Computed values

At the HSE06 on r²SCAN geometries level, a Zn atom (bonded to 4 O; 3.40 Å from the defect) at an O vacancy holding one H (charge +1; as H on metal; the missing O was bonded to 1 In and 2 Zn; nearest metals Zn at 2.0 Å, In at 2.1 Å, Zn at 2.3 Å, Ga at 2.8 Å and Ga at 3.0 Å) in non-crystalline InGaZnO₄ (remark: such values missed their lab check; a learned potential made the glass) shows an electric quadrupole interaction constant C_Q(⁶⁷Zn) of -17.2 MHz.